a single Fe adatom on bare NiSi(010), in the setting Pnma, whose b is the shortest axis
functional: rev-vdW-DF2
remark: the same calculation in r2SCAN+rVV10 missed its lab check on metal adatoms; probably depends on the cell's size; functionals disagree on its spin; the thin slab distorts; the surface is metastable, as it has a lower form
adsorption energy from the free atom (negative if bound): -4.938 eV

α-cristobalite SiO2(101) with a single-silanol density of 4.9 nm⁻², band of the twist of CH2 bonded to C and Zn (mixed with the rock of CH3 bonded to C; one mode per cell) at the reacting site after the step Hf-O-H* + ZnEt2 → Hf-O-ZnEt* + C2H6 (earlier: HfCl4 binds at O-H and loses Cl as HCl, then H2O replaces the grafted group's Cl with OH, releasing HCl (three times)), cell area 1.6 nm²
functional: PBEsol
remark: not checked against measurements; another conformer than in r2SCAN+rVV10; the product may have lower forms
infrared intensity (per cell, field normal to the surface): 0.2 km/mol

otherwise hydrogen-covered germanium (110) face, gain peak (mostly the Ge-H stretch of GeH bonded to three Ge) in the infrared difference spectrum (after less before, reacting groups only, field normal to the surface, 20 cm-1 line width) of the step BH3(g) → BH2* + H* (at two bonded surface atoms (bare Ge and bare Ge)), cell area 1.4 nm²
functional: r2SCAN+rVV10
remark: the product may have lower forms
harmonic wavenumber: 2074 cm-1

rutile (O2Ti), Ti-site vacancy (VTi), net spin moment: 1 μB for charge -1, 0 μB for charge -2, metastable defect configuration for charge -2
functional: HISS
remark: one charge is never the lowest (negative U); depends on the cell's size
mass-weighted displacement ΔQ between the charge states (-1/-2): 2.86 amu^½ Å
largest displacement of an atom between the charge states (-1/-2): 0.22 Å